Computed values

Compound, Symmetry, System, Functional, Electron work function [eV]
MgZr3, R-3m, "(10-10) surface, 9.1 Å film", r2SCAN, 3.58